Simulation summary

Compound  Symmetry  Case  Functional  Remark  Result
beta-silicon nitride  P63/m, no. 176  V_N-Si_N pair, on the N site with 3 Si neighbours at a mean 1.73 Å and the N site with 3 Si neighbours at a mean 1.74 Å, net spin 0 μB at charge 0 and 1 μB at charge -1, in a metastable form at charge -1  HISS  one charge is never the lowest (negative U); such values missed their lab check  vertical emission energy for radiative electron capture at charge state 0 1.50 eV; vertical optical transition energy for electron ionization at q = -1 3.09 eV; photon energy of vertical emission on hole capture at charge -1, if radiative 3.54 eV; vertical valence-band-to-defect transition energy, initial charge 0 5.12 eV
quartz (silicon dioxide)  P3221, no. 154  Mg_Si-C_Si pair, charge -1, spin 1/2, about C1 symmetry, nucleus: O with 1 Si at 1.66 Å, with the most spin  r2SCAN on HSE06 geometries  in a test radical the isotropic part was over 25% off the all-electron value  isotropic hyperfine interaction with the oxygen-17 nucleus -92.8 MHz; ¹⁷O anisotropic HFCC A_aniso (A∥ = A_iso + 2A_aniso) -132 MHz
3C-silicon carbide  -  B_Si defect, 3C polytype, charge 0, spin 1/2, about C3v symmetry, nucleus: Si with 4 C at 1.86 to 1.90 Å, 1.86 Å from the atom with the most spin, mean of 3 alike  HSE06  the isotropic part lacks core polarization  ²⁹Si principal hyperfine coupling constant (smallest in magnitude) 25.9 MHz; intermediate-magnitude principal value of the ²⁹Si hyperfine tensor 26.4 MHz; largest-magnitude principal value of the ²⁹Si hyperfine tensor 28.2 MHz
amorphous Si36F8O68 representing fluorosilicate glass (SiOF) with 7 at.% F  -  one Cl2 molecule, at one cell's lowest site, centred 2.72 Å from the nearest atom of the undisturbed glass, closest contact Cl to O 2.97 Å, at rest  r2SCAN+rVV10  the glass is a bond-switching model  highest harmonic normal-mode frequency of the gas species with the glass network fixed 540 cm⁻¹; 2nd highest guest harmonic frequency in the frozen-host approximation 130 cm⁻¹; 3rd largest harmonic wavenumber of the guest species with the host immobilized 80 cm⁻¹; 4th highest harmonic frequency from the guest-only partial Hessian 60 cm⁻¹; 5th highest harmonic frequency from the guest-only partial Hessian 60 cm⁻¹; 6th highest harmonic frequency from the guest-only partial Hessian 50 cm⁻¹
a vacancy of S in free-standing monolayer WS2 (2H) under 2% biaxial tension  -  -  HSE06  such values missed their lab check  acceptor ionization energy (0/−1) 1.75 eV; charge-state transition level (0/−1) under the CBM 0.13 eV; (0/-1) charge transition level relative to the vacuum level -4.28 eV
an O vacancy with added 2 F near the interface of amorphous Al2O3 on amorphous InGaZnO4  -  0.7 Å into the amorphous InGaZnO4 from interface 2  HSE06  one site in one model; a lower structure may be missing; not checked against measurements  ΔE_pass relative to F2 molecules, E_F at mid-gap of a-InGaZnO4 (negative = exothermic) -5.64 eV; reaction energy of defect + 2 HF → passivated defect + H2 (negative if exothermic), Fermi level at mid-gap of amorphous InGaZnO4 0.17 eV
pristine platinum (111) surface  -  one impact of a neutral 6.8 eV Xe atom, incident at 45° from the normal, on a line that passes 1.72 Å from Pt at the top and 1.99 Å from Pt at the top, slab at 0 K, depths below the host's highest atom, negative above it  r2SCAN molecular dynamics  one trajectory, not a mean  potential energy change at 1.3 fs -0.06 eV; potential energy change at 24 fs -0.10 eV; potential energy change at 44.4 fs -0.11 eV; potential energy change at 64.9 fs 0.00 eV; potential energy change at 85.7 fs 0.51 eV; potential energy change at 108.5 fs 2.13 eV
Cl substituting for W at the tetragonal WSi2(110)/N-terminated TiN(111) coincidence interface  -  one solute atom per 0.71 nm², matched at 4:9 surface cells, rotated by 0.2°, TiN strained by 1.2% and 0.4%  r²SCAN  not checked against measurements; an idealized interface, with no sites tried inside the TiN  free-surface segregation energy from a substitutional site in bulk WSi2 (negative if bound), solute on the WSi2 fracture surface -10.97 eV
dissociation of adsorbed CH3CCH2 into CH3CCH* and H* on Si-terminated C54 TiSi2(111)  -  -  r2SCAN+rVV10//rev-vdW-DF2  the same calculation in rev-vdW-DF2 missed its lab check  activation energy from the adsorbed reactant 0.69 eV
SiH2F–GeH3 + H2O (aqueous Si–Ge cleavage, SiGe cluster model)  -  3 further explicit waters, in pure water, associative path  r2SCAN-D4/SMD//B3LYP-D4  this method missed its lab check; in ωB97M-V/SMD it lies below a neighboring minimum, so is no barrier from that side  Gibbs free energy of the first transition state (Si-O bond formation and 2 H transfers) relative to the separated reactants at 25 °C 54.0 kJ/mol
antipolar orthorhombic (Pbca) HfO2 with Zr on 50% of the cation sites, with the dopants filling adjacent cation planes in turn, normal to the polar phase's c axis  -  stress-free, Hf16Zr16O64 cell  r2SCAN+rVV10  not checked against measurements  energy difference from the polar Pca2_1 phase, E − E(Pca2_1) -16.8 meV per formula unit
gaseous Ni(CO)2(thf)  -  name: dicarbonyl(tetrahydrofuran)nickel  B2GP-PLYP-D3(BJ)//ωB97X-D3(BJ)  not checked against measurements; the double hybrid and the other functionals disagree  vertical ionization potential 8.61 eV; adiabatic IE 8.06 eV
clean (0001) surface of ruthenium  -  reaction Hf(NEtMe)4 → Hf(NEtMe)3* + NEtMe* (Hf(NEtMe)4 = tetrakis(ethylmethylamido)hafnium) at a full inhibitor layer of 3-hexyne (bound by hexyne → C6H9* + ½ H2; 3.2 per nm²), 1.57 nm² cell  r2SCAN+rVV10  not checked against measurements; from a constrained structure, not a true saddle; the inhibitors move aside, over an unknown barrier  TS energy relative to separated reactants 3.82 eV; transition-state energy relative to the adsorbed state 4.66 eV; ΔE_TS = E_TS(with inhibitor) − E_TS(without inhibitor), best site on each surface 6.90 eV
nickel disilicide  Fm-3m, no. 225  Si lattice sites left vacant at random, 12.1 per 100 lattice sites, or 18% of the Si sites  LDA on PBEsol geometries  not fully relaxed  g(E_F), electronic density of states per atom at the Fermi level 0.31 states/(eV atom)
low-density amorphous InGaZnO4 (5.53 g/cm³)  -  O atom (bonded to 2 In and 2 Zn; to 2 In and 1 Zn without the defect; 3.33 Å from the defect) at an O vacancy (charge +2; the missing O was bonded to 2 In and 1 Ga; nearest metals In at 2.1 Å, In at 2.5 Å, Ga at 2.6 Å, Ga at 3.2 Å and Zn at 3.6 Å)  r²SCAN  such values missed their lab check; a learned potential made the glass; includes a lasting rearrangement of the glass  C_Q (e²qQ/h) of ¹⁷O 2.89 MHz; EFG asymmetry parameter η 0.40
Ti2AlN  P63/mmc  Mo on Ti's site  PBEsol on r2SCAN geometries  not checked against measurements  heat of solution of molybdenum (references: bulk Mo and bulk Ti) 1.56 eV
the 180° domain wall on (010) in polar orthorhombic (Pca21) Hf0.750Ce0.250O2  -  with the tetragonal pattern reversed and the polar layers in register, which is locally Pbca, one random arrangement of 168 sites  r2SCAN+rVV10  not checked against measurements  DW energy -17 mJ/m²; mean barrier for the wall to move one step, held flat (with oxygen crossing the cation plane) 363 mJ/m²
N_O defect in a-In-Ga-Zn-O with a cation ratio of In:Ga:Zn = 4:2:3  -  at an O site originally bonded to Ga at 1.89 Å, Ga at 1.92 Å, In at 2.29 Å, In at 2.30 Å  DD-PBE0  a learned potential made the glass; not checked against measurements, and a related check on crystals missed; one site in one model  incorporation energy of ½N2 into the O vacancy (initial charge 0, final charge -1, Fermi energy at the CBM, negative if exothermic) -0.84 eV; incorporation energy of ½N2 into the O vacancy (initial charge +2, final charge -1, Fermi energy at the CBM, negative if exothermic) -0.59 eV
(1-100) GaN capped with SiO2  -  O atom (bonded to 2 Si at 1.61 Å with an angle of 119°; 1.6 Å into the amorphous SiO2 from the interface) in a stack  HSE06 ΔSCF  atoms' shifts narrowly missed their lab check; one small model of the interface  O 1s core-electron binding energy shift (ΔCEBE), with the a-SiO2 interior average set to zero -0.08 eV
Ti(0001) with 0.8 I per nm² on its terrace  -  etch step *TiI2 + *I → TiI3(g) (the Ti is an adatom, and takes I from the terrace), 1.19 nm² cell  rev-vdW-DF2//r2SCAN+rVV10  not checked against measurements; its electronic state is in doubt; r2SCAN+rVV10's magnetism here may be an artefact  surface reaction energy before product desorption 0.10 eV
bixbyite In2O3  Ia-3  Hf on In's site next to a vacancy of In, in the lowest form on its migration path  PBEsol  not checked against measurements  minimum eigenvalue of the elastic dipole tensor P(q = -2), electron chemical potential at the VBM (positive for a defect that expands the host) 0.7 eV; intermediate principal component of the defect elastic dipole in charge state -2, Fermi energy at the valence-band maximum, positive for a defect that expands the host 2.4 eV; largest principal elastic dipole component, q = -2, Fermi level referenced to and set at the VBM (positive sign for lattice dilation) 6.1 eV
the gas-phase dissociative ionization e⁻ + MoBr2(CO) → MoBr(CO)⁺ + Br + 2 e⁻  -  -  B2GP-PLYP-D3(BJ)//ωB97X-D3(BJ)  not checked against measurements  minimum energy thermochemically required for the reaction at 0 K 10.94 eV
decomposition CH2CHCH* → CH2CHC* + H* over Si-terminated PtSi(011), indexed with b < a < c  -  -  rev-vdW-DF2  not checked against measurements  reaction energy with each species adsorbed separately 1.07 eV
zinc-blende AlAs  F-43m  interstitial H, charge -1, atom: Al with 1 H at 1.86 Å and 4 As at 2.44 to 2.70 Å, 1.9 Å from the defect  PBEsol ΔSCF on r2SCAN geometries  such values missed their lab check, which had only other elements  E_B(Al 2p) − E_B(Al 2p, perfect crystal) -0.43 eV
Hf0.5Zr0.5O2:Gd,Ga (P21/c monoclinic), Gd on 3.12% and Ga on 3.12% of cation sites, compensating vacancies on 1.56% of O sites  -  stress-free, one quasi-random Hf15Zr15GdGaO63 cell  r2SCAN+rVV10  not checked against measurements  energy difference from the polar Pca2_1 phase, E − E(Pca2_1) -30.6 meV per formula unit
amorphous HfO2 surface with an OH density of 6.7 nm⁻²  -  reaction [C4H9S]* + HfCp2Cl2 → Cl* + [C4H9S]Hf(C5H5)2Cl (HfCp2Cl2 = dichlorobis(cyclopentadienyl)hafnium) at a full inhibitor layer of butanethiol (bound by BuSH + OH* → C4H9S* + H2O; 3.3 per nm²), 1.19 nm² cell, gas at 10 Pa  transition-state theory on rev-vdW-DF2//r2SCAN+rVV10  not checked against measurements; an unconfirmed saddle; one patch of a glass that a learned potential made; with estimated vibrations  Arrhenius activation energy of the reaction from the adsorbed state at 250 °C 1.04 eV; log10 of the surface reaction rate constant relative to the adsorbed state, k in s⁻¹, T = 250 °C 1.4; log10(k_rev/s⁻¹) at 250 °C 9.2; log10 of the reaction probability per impingement at T = 250 °C -10.3
ZrO2 in the tetragonal P42/nmc phase with 6.25% germanium substitution on the cation sublattice  -  clamped to the polar phase's (001) plane at -3% biaxial strain, in its own lowest orientation, one quasi-random Zr30Ge2O64 cell  LDA  not checked against measurements  shortest lattice parameter of the pseudocubic cell 4.848 Å; median of the three pseudocubic lattice parameters 5.071 Å; longest cell edge in the pseudocubic setting 5.179 Å
aqueous cleavage of the Ga-N bond of Ga(OH)2(H2O)-NHGa(OH)2(H2O) (a cluster model of GaN) by oxalic acid  -  3 further explicit waters, etchant at 1 mol/L, a path on which the metal first binds the new group  PBE0-D3(BJ)/SMD//B3LYP-D4  this method missed its lab check; the change with temperature is unreliable; rough, as its top isn't a saddle; the metal has fewer neighbors than in many solids, so may react far more easily than its film; the metal may hold too few waters; ωB97M-V's barriers on metals are below measured ones; forms with a further bridge, which can be much lower, were left out  log₁₀(k_TST/s⁻¹) per bond (80 °C, [etchant] = 1 M) 2.7
Cu at the Σ19 symmetric tilt grain boundary of bcc Mo with boundary plane (116) and tilt axis [1-10]  -  one solute atom per 0.61 nm²  RPBE  the same calculation in r2SCAN missed its lab check  segregation energy at the most stable site, relative to a substitutional site in bulk Mo (negative = favorable segregation) -1.16 eV
gas-phase dissociation WCpH → WH + Cp  -  -  CCSD(T)//ωB97X-D3(BJ)  not checked against measurements  D_0 4.15 eV
•Si≡Si3 defect near the HfO2/Si(001) interface  -  0.6 Å into the Si from interface 1, the upper (001) face of Si against HfO2, total charge +1, reaction: among the atoms of Si-H + H on an anion, a step that breaks Si-H and O-H and forms Si-H and O-H  r²SCAN  one path at one site in one model; a more direct path may be much lower; the end is hardly a minimum; the end differs between HSE06 and r2SCAN; the same calculation in HSE06 missed its lab check  reverse reaction barrier 0.02 eV
gaseous ScCl3  -  name: scandium trichloride  ωB97X-D3(BJ)  -  Sc–Cl distance (center to ligand) 2.268 Å; angle between two Sc–Cl bonds 120 °